wurtzite AlN
functional: PBEsol
hole conductivity effective mass (directional harmonic mean): 0.656 m₀